Simulation summary

Crystal, Symmetry, Case, Method, Remark, Result, lab value
Cs2K3NaH4F2, C2, +1% biaxial strain in the (001) plane, DD-PBE0, -, calculated smallest direct gap 6.180 eV, -
ScLaZnIn, F-43m, -, MACE-MPA-0 (machine-learned potential), -, volume 25 Å³/atom, -
Pd, Fm-3m, +0.75% biaxial strain in the (111) plane, optB86b-vdW, -, "density of states within about 0.2 eV of the Fermi level 2.261 states/eV per atom; mean Fermi velocity 2.859 10⁵ m/s; Drude plasma energy (mean over directions) 7.224 eV; Drude plasma energy (in the basal plane) 7.130 eV; Drude plasma energy (along c) 7.408 eV; resistivity times mean free path, ρλ (mean over directions) 4.192 10⁻¹⁶ Ω m²", "unstrained Pd (Fm-3m): plasma energy = 5.67 eV (from infrared Drude fit, optical), plasma energy = 6.5 eV (crystalline, Drude range up to 0.16 eV, damping 0.16 eV, optical)"
Heusler ScCu2In, Fm-3m, -, PBEsol, -, phonon-limited resistivity at 300 K 14 μΩ cm, -
triclinic CdMgSeS, "P1, triclinic", -, WC, -, volume 25 Å³/atom, -
PtSe, P42/mmc, -, PET-OMAD-S (machine-learned potential), -, elastic constant C44 12.64 GPa; Poisson's ratio (Hill average) 0.419; longitudinal speed of sound in a polycrystal 3.482 km/s; transverse speed of sound in a polycrystal 1.299 km/s; elastic Debye temperature 158.3 K, -
TaRu5Si4, P4/mmm, at 8 GPa, r²SCAN, -, lattice constant a 2.886 Å; lattice constant c 15.17 Å; density 10.49 g/cm³; mean distance to the nearest neighbour 2.494 Å; shortest distance from Si to its first shell of neighbours 2.437 Å; longest distance from Si to its first shell of neighbours 2.547 Å, -
orthorhombic Ga2InIr3Fe3Ti3, "Imm2, orthorhombic", -, r2SCAN+rVV10, -, volume 14 Å³/atom, -
WAu4, R-3m, -, RPA@r2SCAN, -, formation energy 0.2 eV/atom, -
V2GeSi3, Amm2, -, HSE06, -, density of states within about 0.2 eV of the Fermi level 0.338 states/eV per atom, -
tetragonal SnAlRe, "P4/nmm, tetragonal", -, PBEsol, doubtful: the gap is so narrow that the bands may be crossed or inverted, calculated band gap 0.0 eV, -
InAlN2, R3m, "+1.6% biaxial strain in the (10-10) plane, other dimensions held", HSE06, -, calculated band gap 1.7 eV, "Al0.5In0.5N (alloy, wurtzite, P63mc): optical gap = 2.56 eV (film, sputtered on sapphire, degenerate n-type 10^20-10^21 cm-3, Burstein-Moss shifted)"